Formula & Space group & System & Theory & Remark & Result \\
\hline
cubic ordered AlSb0.75As0.25 & P-43m & Rh-on-Al substitution, ordered alloy & DD-RSH-CAM & - & minimum Rh–As interatomic distance in charge state +1 2.44 Å; magnitude of the Rh displacement from its lattice site for defect charge +1 0.15 Å; minimum Rh–As interatomic distance in charge state 0 2.45 Å; magnitude of the Rh displacement from its lattice site for defect charge 0 0.27 Å; minimum Rh–As interatomic distance in charge state -1 2.48 Å; magnitude of the Rh displacement from its lattice site for defect charge -1 0.06 Å \\
aqueous-phase conversion of [Hf(OH)6]²⁻ to [Hf(C2H3NO2)(OH)4]²⁻ with uptake of one C2H5NO2 and release of 2 H2O & - & ligand, in any protonation state: acetohydroxamate & ωB97M-V/SMD//B3LYP-D4 with 12 explicit outer waters & not checked against measurements, and ωB97M-V/SMD's mean absolute error on binding constants is 2.5 log units; a structure keeps a stray imaginary mode & logarithm of the equilibrium constant (log_10 K) at 25 °C 5.1; standard reaction free energy ΔG° at 25 °C -29.0 kJ/mol \\
quartz (SiO2) & P3221 & Hf-on-Si substitution neighboring a N-on-O substitution, lowest-energy configuration for each charge state & DFT (r2SCAN) & the pair may not be bound; not checked against measurements & (0/+) CTL above the VBM 0.88 eV; pressure coefficient of the energy separation from the VBM up to the (+1/0) level 67 meV/GPa; pressure coefficient of EC − ε(+1/0) 26 meV/GPa \\
amorphous Ga-Zn oxide (Ga:Zn = 2:1) & - & Ga atom (bonded to 4 O; 3.28 Å from the defect) at an O vacancy with one H 2.8 Å away (charge -1; as H on metal; the missing O was bonded to 2 Ga and 1 Zn; the metals nearest to the vacant site are Ga at 1.5 Å, Ga at 1.5 Å, Zn at 2.6 Å, Ga at 3.5 Å and Zn at 3.5 Å) & LAK on r2SCAN geometries & such values missed their lab check; a learned potential made the glass; metals trap two of the electrons; the sign means little, as η is near 1 & ⁷¹Ga quadrupolar coupling constant C_Q -20.3 MHz \\
6-atom cobalt cluster supported on the bare (10-10) surface of wurtzite ZnO & - & most stable structure located, not reacted with the substrate & DFT-PBEsol & the same calculation in r2SCAN+rVV10 missed its lab check; a larger cell may hold a lower, longer shape; rests on an intact structure that is metastable against reacting with the surface & energy per atom to break the cluster up completely into isolated adatoms on the surface 1.00 eV; E_detach (one atom to an isolated adatom) 1.24 eV; formation energy per metal atom (reference: bulk metal) 1.79 eV; average energy per atom needed to remove all atoms of the cluster from the surface to vacuum as free atoms 4.03 eV; energy required to break up into separate 4- and 2-atom clusters on the surface 2.03 eV; energy required to break up into separate 3- and 3-atom clusters on the surface 1.77 eV \\
reaction TiI4* + H* → TiI3* + HI* on Al-terminated γ-TiAl(110) precovered with 8.8 H per nm² & - & slab cell with a surface area of 1.37 nm² & rev-vdW-DF2 & this method missed its lab check on clean surfaces' barriers; the barrier may be too high, as the path starts above the reactants' lowest state; the layer rearranges into a higher form than its reference, and a lower one may exist; the path's real top is probably higher; only an estimate, as no saddle converged & energy barrier measured from the isolated adsorbed reactants 2.61 eV \\
adsorbate-free cubic-phase TaN(100) with structural distortion & - & N atom (bonded to 2 C and Ta; one of 3 alike) of intact adsorbed Ta(NMe2)5, adsorbed at an areal density of 0.65/nm² & r2SCAN ΔSCF on r2SCAN+rVV10 geometries & not checked against measurements; the thin slab distorts; the surface is metastable, as it has a lower form; partly dissociated, with a bond stretched by over 18%; the slab is probably too thin, so it may be 0.4 eV off; the hole is probably overscreened in this small cell; a charge-transfer final state, so the main line may lie higher & core-level N 1s binding-energy shift (relative to N bonded to 2 C and Ta in gaseous Ta(NMe2)5, a mean over 5 such atoms, after adding the adsorbate-free surface's work function) -0.91 eV; final-state (screening) part of the N 1s shift (relative to N bonded to 2 C and Ta in gaseous Ta(NMe2)5, a mean over 5 such atoms, after adding the adsorbate-free surface's work function) -1.64 eV \\
cubic TiC & Fm-3m & Ta-on-Ti substitution & DFT (r2SCAN) & not checked against measurements & solution energy of Ta relative to bulk Ta and bulk Ti -0.07 eV \\
N2H4* → NH2NH* + H* step on ruthenium(0001) carrying 1.3 preadsorbed 1,3-cyclohexadiene (chd) molecules per nm² & - & 1.59 nm² cell, chd: 1,3-cyclohexadiene & rev-vdW-DF2 & this method missed its lab check on clean surfaces' barriers; the search may have missed a lower arrangement of the layer & energy barrier for the surface reaction from the adsorbed initial state 0.77 eV; reverse activation barrier from the separately adsorbed products 1.61 eV \\
monoclinic HfO2 & P21/c & S on O's site next to a vacancy of O, on the O site with 3 Hf neighbours at a mean 2.08 Å and the O site with 3 Hf neighbours at a mean 2.08 Å, net spin 1 μB at charge -1 and 0 μB at charge -2 & DFT (r2SCAN) & it has rearranged away from the named sites; one charge is never the lowest (negative U); such barriers missed their lab check, and real ones can be far lower & classical barrier for electron capture at charge state -1 (configuration-coordinate diagram) 0.13 eV; Marcus barrier for electron capture in charge state -1 0.13 eV \\
4H-SiC & - & F-on-C substitution neighboring a P-on-C substitution, 4H polytype, charge +1, spin 1/2, on the quasi-cubic site of C and the quasi-cubic site of C, about C1 symmetry, nucleus: C with 4 Si at 1.88 to 1.89 Å, 4.95 Å from the atom with the most spin & r2SCAN on HSE06 geometries & in a test radical the isotropic part was over 25% off the all-electron value & carbon-13 contact hyperfine coupling 32.1 MHz; dipolar part of the ¹³C hyperfine interaction, (A∥ − A_iso)/2 4.15 MHz \\
(0001)-oriented α-Al2O3 with its surface hydroxylated to 15.3 bridging OH per nm² & - & N atom (in a molecule with no bond to the surface; bonded to 2 C and Mo; one of 2 alike) of intact adsorbed Mo(NtBu)2(NMe2)2, adsorbed at an areal density of 0.73/nm² & r2SCAN ΔSCF on r2SCAN+rVV10 geometries & its lab check passed, but had no case like this & N 1s core ionization energy (relative to the vacuum level of the surface with no adsorbate, calibrated using one experimental peak) 402.40 eV \\
reaction HCO* → CO* + H* on Al-terminated D023-ZrAl3(110) & - & - & harmonic transition-state theory on RPBE//rev-vdW-DF2 & the barrier may be too low, as DFT didn't follow the whole path & log10 k_fwd (s⁻¹) at 200 °C 3.6; log10 k_fwd (s⁻¹) at 300 °C 5.4; log10 k_fwd (s⁻¹) at 400 °C 6.6; log10 of the reverse rate constant in s⁻¹ at 300 °C, per site at unit coverages 3.2 \\
reaction NiCp(NO)* → Ni(cyclo[CCHCHCHCH])(NO)* + H* on Ni-terminated δ-Ni2Si(100) (axes b < a < c) precovered with 2.9 N(CH3)2 per nm² & - & slab cell with a surface area of 1.05 nm² & RPBE//rev-vdW-DF2 & the surface itself rearranges & Ea,app (from the gas-phase reactant) 0.82 eV; transition-state destabilisation relative to the clean surface, both energies referenced to the gas (positive = less stable) 0.94 eV \\
an extra Ti atom in amorphous HfSiO4 & - & charge +3, mean over cells & DFT (r2SCAN) & a learned potential made the glass & Bader net charge qB of Ti at the top of the migration barrier 1.99 e; N↑ − N↓ at the saddle point of migration 1 Bohr magnetons; NN distance of Ti (migration transition state, TS) 1.84 Å; elastic strain energy of the glass network at the migration transition state 5.69 eV \\
amorphous GeSe2 & - & reaction Se-Se + HCl → Se-Cl + H-Se of one molecule with one Se-Se bond, at one 2.34 Å bond picked for a low transition state and for a low product, with the attacked Se bonded to 1 Se and 1 Ge, and the leaving Se to 1 Se and 1 Ge at an angle of 101° to the bond & r2SCAN+rVV10 & this method missed its lab check on reaction energies; a learned potential made the glass; the attacked bond doesn't fully break; counted from a lower form of the glass & ΔGr (T = 25 °C, pi = 1 bar for every gas) 0.61 eV; ΔGr (T = 400 °C, pi = 1 bar for every gas) 1.13 eV; ΔGr (T = 900 °C, pi = 1 bar for every gas) 1.78 eV \\
surface step TiF4* + H* → TiF3* + HF* on the Si-terminated (111) surface of C54 TiSi2 with 17.6 pre-adsorbed H per nm² & - & slab cell with a surface area of 1.36 nm² & r2SCAN+rVV10//rev-vdW-DF2 & the same calculation in rev-vdW-DF2 missed its lab check on clean surfaces' barriers; the surface itself rearranges; the layer has a lower arrangement that the search missed; the barrier may be too high, as the path starts above the reactants' lowest state; the layer rearranges into a higher form than its reference, and a lower one may exist; the search may have missed a lower arrangement of the layer; may include a further rebuilding of the surface; a lower path, on which other bonds change too, may exist; the barrier may be too low, as DFT didn't follow the whole path & energy barrier measured from the isolated adsorbed reactants 2.90 eV \\
aqueous-phase oxidation of Zn(OH)(H2O)2-SH (a model cluster for ZnS) with H2O2 at the Zn-S bond & - & 1 M etchant, +3 explicit H2O, multi-step oxidation & ωB97M-V/C-PCM//B3LYP-D4 & this method missed its lab check; probably too high, as this functional overestimates saddles with a long O-O bond; includes the metal's uptake of water; the metal may hold too few waters & Gibbs energy of the second transition state relative to the separated reactants (Zn-O forms, S-O forms, Zn-S breaks, O-O breaks and H transfer, 25 °C) 112.8 kJ/mol \\
a 6-atom Sb cluster on TiN(111), with a full layer of F in the places of the next N & - & lowest form found, unreacted with the surface & RPBE & the same calculation in r2SCAN+rVV10 missed its lab check; an idealized termination & average energy per atom needed to remove all atoms of the cluster from the surface to vacuum as free atoms 2.06 eV; energy required to break up into separate 4- and 2-atom clusters on the surface 0.94 eV; energy required to break up into separate 3- and 3-atom clusters on the surface 2.44 eV \\
hydroxylated bixbyite Y2O3(111), with 3.1 bridging OH per nm² & - & etch step *Y + *OH + HF(g) + HF(g) → *Y-F + HF(g) + H2O(g) (HF turning OH into H2O, with a second HF as the proton's relay), 1.94 nm² slab cell & HSE06-D3(BJ)//r2SCAN+rVV10 & not checked against measurements & ΔE_rxn (separated reactants → separated products) -0.60 eV \\
AlN(0001), with three F for every four top Al atoms & - & surface Al atom (bonded to F and 3 N; 1.7 Å below the adsorbate-free surface's top heavy atom) beside intact adsorbed SiH4, coverage 1.00 per nm² & r2SCAN on r2SCAN+rVV10 geometries & the slab has an unscreened polarization field; a bond of the surface opens & Bader effective charge of aluminum in the ground state 2.43 e; q_Bader(Al) with the core hole (hole charge included) 2.77 e \\
Si(001)-(2×1) surface terminated with hydrogen except at the reaction site & - & band of the wag of BH2 bonded to two Si (one mode per cell) at the reacting site after the step BH3(g) → BH2* + H* (at neighbouring atoms of two dimers in one row (bare Si and bare Si)), 2.4 nm² per periodic cell & DFT-PBEsol & not checked against measurements; the product may have lower forms & IIR per cell (E ⊥ surface) 2.3 km/mol \\
zircon (ZrSiO4) & - & P-on-Si substitution neighboring an O monovacancy, lowest-energy configuration for each charge state & hybrid DFT (HSE06) & not checked against measurements & relaxation volume ΔV_rel of the 0 charge state -0.7 Å3 \\
Zr–O bond scission in Zr(OH)3-OZr(OH)3, a molecular model of ZrO2, via acidic hydrolysis with H3O⁺ in water & - & explicit solvation by 4 extra waters, 1 molar etchant, hydrolytic mechanism & ωB97M-V/SMD//B3LYP-D4 & this method missed its lab check; the change with temperature is unreliable; the metal has fewer neighbors than in many solids, so may react far more easily than its film; the metal may hold too few waters; ωB97M-V's barriers on metals are below measured ones; forms with a further bridge, which can be much lower, were left out & maximum Gibbs energy rise from the reactants or any minimum to a later transition state at 80 °C 55.9 kJ/mol; lg(k/s⁻¹) per bond from Eyring theory at 80 °C and c(etchant) = 1 mol/L 4.6; maximum Gibbs energy rise from the reactants or any minimum to a later transition state at 160 °C 57.2 kJ/mol; lg(k/s⁻¹) per bond from Eyring theory at 160 °C and c(etchant) = 1 mol/L 6.1 \\
unmodified copper (110) & - & ordered monolayer of the phosphonic acid C6H7O3P (R-PO(OH)2 → RPO3H* + ½ H2, R = phenyl), Γ = 4.46 molecules nm⁻², 2/cell & BEEF-vdW on rev-vdW-DF2 geometries & this kind of calculation missed its lab check; such changes were mostly too negative; a thicker slab binds a little more weakly; a proton has passed between the heads, so the equation gives their average form & work function change upon coating -1.15 eV \\
SiCl3F adsorbed on the (010) surface of NiSi with mixed Ni/Si termination (lattice parameters b < a < c) & - & - & r2SCAN+rVV10//rev-vdW-DF2 & the same calculation in rev-vdW-DF2 missed its lab check on binding energies & harmonic ΔG_ads at 200 °C, 10 Pa 0.77 eV; harmonic ΔG_ads at 300 °C, 10 Pa 1.01 eV; harmonic ΔG_ads at 400 °C, 10 Pa 1.24 eV \\
Si diffusion along the Σ13 symmetric tilt grain boundary of bcc Mo with boundary plane (510) and tilt axis [001] & - & - & DFT-PBEsol & the same calculation in r2SCAN missed its lab check; may depend on the cell's width & sum of migration energy along [1-50] and any defect formation energy 4.28 eV; change in diffusion activation energy from bulk to boundary (direction of lowest activation energy) -1.62 eV; activation enthalpy of s·δ·Dgb relative to volume diffusion, lowest-energy direction -2.54 eV \\
Cl substituting for Rh at the Σ3 (112)[1-10] symmetric tilt grain boundary in RhAl with the CsCl structure & - & solute coverage of one atom per 0.87 nm² & DFT (r2SCAN) & not checked against measurements & solute segregation energy to the energetically preferred site from a substitutional site in bulk RhAl (negative if bound) -1.48 eV \\
aqueous cleavage of the Si-N bond of Si(OSi(OH)3)(OH)2-NHSiH3 (a cluster model of nitride with silica on it) by F⁻ with NH4⁺ & - & associative reaction path, 1 M etchant as a preformed complex, 3 added explicit waters & B3LYP-D4/C-PCM & this method missed its lab check; ωB97M-V's Si-N barriers are far below those from measured etch rates & free energy difference at 25 °C between the two points that fix the ωB97M-V barrier (upper minus lower) 38.2 kJ/mol \\
Si dangling bond back-bonded to three Si atoms near the HfO2/Si(001) interface & - & 0.7 Å into the Si from interface 2, the lower (001) face of Si against HfO2, total charge 0, reaction: Si-H + HF → Si-F + H2 & DFT (r2SCAN) & one path at one site in one model; only H's modes are counted, with one too many at the saddle; not checked against measurements & change in forward barrier height due to zero-point energy, for hydrogen -0.099 eV; ZPE correction to Ea,fwd with D in place of H -0.070 eV; change in reverse barrier height due to zero-point energy, H case 0.034 eV; ZPVE correction to the reverse reaction barrier with D 0.024 eV; zero-point vibrational energy (ZPVE) correction to the energy of reaction, with H -0.133 eV; ZPE(final state) − ZPE(initial state), D isotope -0.094 eV \\
the gas-phase dissociation SbCl3(thf)⁻ (in loosely held pieces) → SbCl2(thf)⁻ (as loosely held pieces) + Cl & - & thf: tetrahydrofuran & ωB97M-V//ωB97X-D3(BJ) & not checked against measurements & dissociation energy at 0 K 3.25 eV \\
gaseous Co(vtms)(NO) & - & name: nitrosyl(vinyltrimethylsilane)cobalt & ωB97M-V//ωB97X-D3(BJ) & not checked against measurements; spin-contaminated & adiabatic electron affinity EA_ad 0.83 eV \\